Computed values

When rhombohedral ScLa2InO6 (R3) is calculated with MACE-MPA-0 (machine-learned potential), the incompressibility is 98 GPa. When cubic BaTiO3 (Pm-3m) (external pressure of 4 GPa) is calculated with PBEsol, the incompressibility is 198 GPa. As measured, BaTiO3 (cubic perovskite, Pm-3m) at ambient pressure has a bulk modulus of 200 GPa. When rhombohedral BiRuO3 (R3c) is calculated with SevenNet-l3i5 (machine-learned potential), the incompressibility is 138 GPa. When tetragonal KLaZr2O6 (P4/mmm) is calculated with MACE-MPA-0 (machine-learned potential), the incompressibility is 164 GPa. We ran optB88-vdW on CuAu-type NaBi and found that its incompressibility is 29 GPa. We ran r2SCAN on Ag and found that its incompressibility is 105 GPa. In the lab, Ag (Fm-3m) shows a bulk modulus of 100.7 GPa (300 K). When monoclinic Ag2PbSnS4 (C2/m) is calculated with PET-OMat-S (machine-learned potential), the incompressibility is 59 GPa. We ran PBEsol on cubic HfN (Fm-3m) (fixed TiN cell) and found that its incompressibility is 653 GPa. When unstrained HfN (rock salt, Fm-3m) is measured, the bulk modulus is 306 GPa (from single-crystal elastic constants). When SiGe (P63/mmc) is calculated with optB88-vdW, the incompressibility is 60 GPa. We ran MACE-MPA-0 (machine-learned potential) on trigonal GaAl5N3As3 (P3m1) and found that its incompressibility is 106 GPa. We ran SevenNet-0 (machine-learned potential) on orthorhombic CoPdF4 (Cmmm) and found that its incompressibility is 98 GPa. We ran PBE on monoclinic Pb2ZrSnO6 (Cm) and found that its incompressibility is 116 GPa. When tetragonal Cu2CrSnS4 (I-42m) is calculated with MACE-MPA-0 (machine-learned potential) (remark: doubtful: it relaxed to a cell whose proportions differ from the given one's by over 8%), the incompressibility is 61 GPa. We ran PBEsol on trigonal Ga2AlSb3 (P3m1) and found that its incompressibility is 53 GPa. We ran PBE on trigonal SiC (P3m1) and found that its incompressibility is 214 GPa. In the lab, SiC (cubic, F-43m) shows a bulk modulus of 225 GPa. We ran PET-OMat-S (machine-learned potential) on hexagonal KHgCO3F (P-6m2) and found that its incompressibility is 52 GPa. When tetragonal BaZnBiF (P4/nmm) is calculated with PET-MAD-S 1.6+D3(BJ) (machine-learned potential) (remark: doubtful: the cell is unstable against strain in DFT), the incompressibility is 40 GPa. When rhombohedral ordered Hf0.4Zr0.4Ti0.2N (R-3m) is calculated with PET-OMat-S (machine-learned potential), the incompressibility is 242 GPa. When cubic RbMgF3 is calculated with r2SCAN, the incompressibility is 79 GPa. When wurtzite GaAs (P63mc) is calculated with PBE, the incompressibility is 60 GPa. When GaAs (cubic, F-43m) is measured, the bulk modulus is 75 GPa. We ran r2SCAN on bcc Ta and found that its incompressibility is 200 GPa. In the lab, Ta (Im-3m) shows a bulk modulus of 200 GPa (bcc). When TaMo (Cmmm) is calculated with MACE-MPA-0 (machine-learned potential), the incompressibility is 256 GPa. When hcp Cu (P63/mmc) is calculated with PET-OMat-S (machine-learned potential), the incompressibility is 143 GPa. In experiments on Cu (Fm-3m), the bulk modulus is 139 GPa (single crystal, from elastic constants). When cubic HfPtSi (F-43m) is calculated with r2SCAN, the incompressibility is 172 GPa. We ran MACE-MPA-0 (machine-learned potential) on orthorhombic CoAu2Ag (Pmm2) and found that its incompressibility is 125 GPa. We ran LDA on tetragonal ordered SnS0.5Se0.5 (P4/mmm) (fixed Pb2SSe cell) and found that its incompressibility is 45 GPa. When trigonal ordered Mg0.5Zn0.5O (P3m1) is calculated with MACE-MPA-0 (machine-learned potential), the incompressibility is 126 GPa. When trigonal ordered Ge0.5Sn0.5PbC (P3m1) is calculated with PET-MAD-S 1.6 (machine-learned potential), the incompressibility is 66 GPa. When trigonal CoPd3Cu2Sn6 (P-3m1) is calculated with MACE-MPA-0 (machine-learned potential), the incompressibility is 89 GPa. When monoclinic LaSc5GaN7 (Cm) is calculated with PET-OMat-S+D3(BJ) (machine-learned potential), the incompressibility is 172 GPa. When tetragonal Ga2AlN3 (I-4m2) is calculated with PBEsol, the incompressibility is 193 GPa. When AgZn2InSe4 (Pm) is calculated with PET-MAD-S 1.6 (machine-learned potential), the incompressibility is 52 GPa.